| Formula | Method | Remark | ΔE_ads (negative for stable adsorption) [eV] | E_form using CH4 gas and H2 gas as references [eV] |
|---|---|---|---|---|
| CH3C(CH2)CH3 adsorbed on Si-terminated Mo5Si3(110) | optB88-vdW//rev-vdW-DF2 | the same calculation in rev-vdW-DF2 missed its lab check | -1.37 | 1.90 |